With MACE-MPA-0 (machine-learned potential), we obtain for AgAlGeO4 in I-4 (I-4-type order, 33% pairs of dissimilar atoms) a single-crystal elastic constant C44 of 22.60 GPa, a highest Γ-point phonon frequency of the simulation cell of 853.0 1/cm, an energy per atom referenced to the I-4-ordered phase with 100% unlike pairs of 46.67 meV atom⁻¹, a ν_H of 0.325, a polycrystalline P-wave velocity of 4.412 km/s and a transverse elastic wave velocity in the polycrystal of 2.249 km/s. Calculations on the tantalum cobalt silicide TaCoSi in R-3m with SevenNet-l3i5 (machine-learned potential) yield a single-crystal elastic constant C44 of 72.47 GPa, a ν_H of 0.359, a polycrystalline P-wave velocity of 4.965 km/s, a transverse elastic wave velocity in the polycrystal of 2.326 km/s and a Θ_D (elastic) of 314.9 K. With SevenNet-0 (machine-learned potential), we obtain for the Fe-Co-Ga compound FeCo2Ga in P4/mmm a single-crystal elastic constant C44 of 100.3 GPa, a ν_H of 0.314, a polycrystalline P-wave velocity of 5.115 km/s, a transverse elastic wave velocity in the polycrystal of 2.666 km/s and a Θ_D (elastic) of 391.8 K. With PET-MAD-S 1.6 (machine-learned potential), we obtain for Cu2SrSnSe4 in I-42m a single-crystal elastic constant C44 of 11.42 GPa, a ν_H of 0.419, a polycrystalline P-wave velocity of 2.789 km/s, a transverse elastic wave velocity in the polycrystal of 1.040 km/s and a Θ_D (elastic) of 119.6 K. Calculations on Hf2LuCo9 in R-3m with PET-OMat-S (machine-learned potential) yield a single-crystal elastic constant C44 of 63.74 GPa, a ν_H of 0.309, a polycrystalline P-wave velocity of 4.607 km/s, a transverse elastic wave velocity in the polycrystal of 2.421 km/s and a Θ_D (elastic) of 340.8 K. With PET-OMat-S (machine-learned potential), we obtain for Ti6RuTeSe in P-6 a single-crystal elastic constant C44 of 52.79 GPa, a ν_H of 0.346, a polycrystalline P-wave velocity of 5.313 km/s, a transverse elastic wave velocity in the polycrystal of 2.576 km/s and a Θ_D (elastic) of 334.6 K. Calculations on ordered CdSe0.5Te0.5 in P3m1 with MACE-MPA-0 (machine-learned potential) yield a single-crystal elastic constant C44 of 10.48 GPa, a ν_H of 0.343, a polycrystalline P-wave velocity of 3.143 km/s, a transverse elastic wave velocity in the polycrystal of 1.537 km/s and a Θ_D (elastic) of 159.4 K. Calculations on the lanthanum chromium aluminum oxide LaCr2AlO6 in R3 with GGA-PBEsol (remark: not the ground state) yield a single-crystal elastic constant C44 of 90.90 GPa, a maximum local spin moment of 2.473 Bohr magnetons, a ν_H of 0.299, a polycrystalline P-wave velocity of 7.396 km/s, a transverse elastic wave velocity in the polycrystal of 3.962 km/s and a Θ_D (elastic) of 599.7 K. With PET-OMat-S (machine-learned potential), we obtain for Li2Ba2PBi in P-6m2 a single-crystal elastic constant C44 of 24.55 GPa, a ν_H of 0.210, a polycrystalline P-wave velocity of 3.522 km/s, a transverse elastic wave velocity in the polycrystal of 2.135 km/s and a Θ_D (elastic) of 226.4 K. Calculations on BaSrLi2S2F2 in P4mm with SevenNet-0 (machine-learned potential) yield a single-crystal elastic constant C44 of 29.64 GPa, a ν_H of 0.282, a polycrystalline P-wave velocity of 4.803 km/s, a transverse elastic wave velocity in the polycrystal of 2.648 km/s and a Θ_D (elastic) of 328.0 K. With GGA-PBEsol, we obtain for Cu in Fm-3m a single-crystal elastic constant C44 of 91.79 GPa, a ν_H of 0.342, a polycrystalline P-wave velocity of 5.142 km/s, a transverse elastic wave velocity in the polycrystal of 2.519 km/s and a Θ_D (elastic) of 373.9 K. In the lab, it shows a C44 of 75.5 GPa (fcc, single crystal, 298 K, adiabatic), a Poisson's ratio of 0.34 (fcc, 298 K), a longitudinal speed of sound of 4.7 km/s (polycrystal, 293 K), a transverse speed of sound of 2.27 km/s (298 K) and a Debye temperature of 315 K (3-layer polytype, calorimetric, fitted where Cm = half of 3R). Calculations on the rubidium manganese chloride Rb3MnCl5 in I4/mcm (in the Cs3MnCl5 lattice) with r2SCAN meta-GGA yield a single-crystal elastic constant C44 of 5.09 GPa, a maximum local spin moment of 4.408 Bohr magnetons, a ν_H of 0.240, a polycrystalline P-wave velocity of 2.288 km/s, a transverse elastic wave velocity in the polycrystal of 1.339 km/s and a Θ_D (elastic) of 134.8 K. Calculations on the Ta-Nb-W-Ru compound TaNb2W4Ru in R-3m with MACE-MPA-0 (machine-learned potential) yield a single-crystal elastic constant C44 of 101.5 GPa, a ν_H of 0.344, a polycrystalline P-wave velocity of 5.209 km/s, a transverse elastic wave velocity in the polycrystal of 2.538 km/s and a Θ_D (elastic) of 333.6 K. Calculations on RbCrS2O8 in P-3 with CHGNet 0.3.0 (machine-learned potential) yield a single-crystal elastic constant C44 of 19.14 GPa, a ν_H of 0.188, a polycrystalline P-wave velocity of 3.911 km/s, a transverse elastic wave velocity in the polycrystal of 2.424 km/s and a Θ_D (elastic) of 324.1 K. Calculations on the Hf-Pt compound Hf5Pt3 in P4/mmm with PET-OMat-S (machine-learned potential) yield a single-crystal elastic constant C44 of 51.74 GPa, a ν_H of 0.369, a polycrystalline P-wave velocity of 3.642 km/s, a transverse elastic wave velocity in the polycrystal of 1.660 km/s and a Θ_D (elastic) of 207.7 K. With WC, we obtain for B2 LaIn a single-crystal elastic constant C44 of 39.52 GPa, a ν_H of 0.333, a polycrystalline P-wave velocity of 3.404 km/s, a transverse elastic wave velocity in the polycrystal of 1.702 km/s and a Θ_D (elastic) of 183.9 K.